Compound & Space group & Case & Method & Remark & Result \\
\hline
Ba2GeAs2 & #14 & selenium replacing arsenic, crystallographic site 4e, x/a = 0.24, y/b = 0.6, z/c = 0.66 & r2SCAN+rVV10 with HSE06 band edges & further charges may be stable & ε(-1/+1) − E_v 0.66 eV; E_c − ε(-1/+1) 0.25 eV \\
ZrSe3 & #11 & antimony replacing selenium, crystallographic site 2e, x/a = 0.61, y/b = 0.25, z/c = 0.83 & DD-RSH-CAM & - & ε(+2/+3) − E_v 0.11 eV; E_c − ε(+2/+3) 0.99 eV; ε(+1/+2) − E_v 0.19 eV; E_c − ε(+1/+2) 0.92 eV; ε(0/+1) − E_v 0.44 eV; E_c − ε(0/+1) 0.67 eV \\